First-principles data

At the r2SCAN on r2SCAN+rVV10 geometries level, a surface Ta atom (bonded to 5 N, and to Cl of the adsorbate; 0.6 Å below the adsorbate-free surface's top heavy atom; one of 2 alike) beside intact adsorbed BCl3 on structurally distorted (100)-oriented cubic TaN with a bare surface (coverage 0.65 per nm²) (remark: the thin slab distorts; the surface is metastable, as it has a lower form; a bond of the surface opens) shows a ground-state QTAIM charge of Ta of 1.72 e and a Bader atomic charge q(Ta) in the core-hole final state, hole charge counted of 1.23 e.
At the r2SCAN on r2SCAN+rVV10 geometries level, a surface Ta atom (bonded to 10 Ta, and to Cl of the adsorbate; 0.1 Å above the adsorbate-free surface's top heavy atom; one of 9 alike) beside the adsorbed product of the step WCl4* → WCl3* + Cl* (earlier: WCl5 dissociates at its bond to Cl) on bare Ta(110) slab (coverage 0.81 per nm²) (remark: the product may have lower forms) shows a ground-state QTAIM charge of Ta of 0.06 e, a Bader atomic charge q(Ta) in the core-hole final state, hole charge counted of -0.62 e and a CLS_max − CLS_min for Ta 4f7/2 over like atoms (initial state) of 0.15 eV.